Calculated properties

Task: estimate the r2SCAN result for a neutral phosphorus antisite on the gallium site (PGa) (site 1 of 2) in GaBP2 [P3m1] (32-site supercell, all Δμ = 0 relative to the elemental phases).
Answer: formation energy E_f 2.36 eV

Q: What does r2SCAN give for a neutral fluorine self-interstitial (F_i) in ZrP2O6F2 [P-3] (33-site supercell, all Δμ = 0 relative to the elemental phases) (remark: doubtful: it includes the strain energy of another functional's geometry)?
A: The formation energy E_f is 0.28 eV.

Task: estimate the LDA result for a neutral Se vacancy in Cd3Zn3S4Se2 [P-4m2] (24-atom cell, from the pure elements) (remark: doubtful: it includes the strain energy of another functional's geometry).
Answer: formation energy E_f 3.19 eV

Q: What does rev-vdW-DF2 give for a neutral palladium monovacancy (VPd) in Pd4Au3Al [I4/mmm] (32-site supercell, all Δμ = 0 relative to the elemental phases) (remark: doubtful: it includes the strain energy of another functional's geometry)?
A: The formation energy E_f is 1.08 eV.

Q: What does PBEsol give for a neutral C vacancy in Hf4GeC2Bi [P-6m2] (32-atom cell, from the pure elements)?
A: The formation energy E_f is 3.19 eV.

Task: estimate the SevenNet-0+D3(BJ) (machine-learned potential) result for a neutral sulfur monovacancy (VS) (3-fold site) in PbCd5S2Se4 [Cm] (36-site supercell, all Δμ = 0 relative to the elemental phases).
Answer: formation energy E_f 2.24 eV

Task: estimate the optPBE-vdW result for a neutral iron antisite on the titanium site (FeTi) (site 2 of 2) in Ti3FePd12 [P-6m2] (48-site supercell, all Δμ = 0 relative to the elemental phases) (remark: doubtful: it includes the strain energy of another functional's geometry).
Answer: formation energy E_f 2.33 eV

Q: What does PBEsol give for a neutral Ni-on-Ir antisite (next to 12 Ir) in Ir3Ni [P-6m2] (36-atom cell, Ir-rich)?
A: The formation energy E_f is -0.34 eV.

Task: estimate the PBEsol result for a neutral magnesium monovacancy (VMg) in MgRh2Pt [P4/mmm] (32-site supercell, all Δμ = 0 relative to the elemental phases).
Answer: formation energy E_f 3.17 eV

Task: estimate the r2SCAN result for a neutral scandium monovacancy (VSc) (site 2 of 2) in Sc3GaAl2N6 [P-3m1] (48-site supercell, all Δμ = 0 relative to the elemental phases).
Answer: formation energy E_f 9.56 eV

Task: estimate the HSE06 result for a neutral tin monovacancy (VSn) (site 2 of 2) in a sheet of SnBiSbTe4 (28-site supercell, all Δμ = 0 relative to the elemental phases) (remark: doubtful: it includes the strain energy of another functional's geometry).
Answer: formation energy E_f 1.46 eV

Q: What does r²SCAN+D3(BJ) give for a neutral scandium monovacancy (VSc) in SrSc2O4 [Cmcm] (42-site supercell, all Δμ = 0 relative to the elemental phases)?
A: The formation energy E_f is 13.71 eV.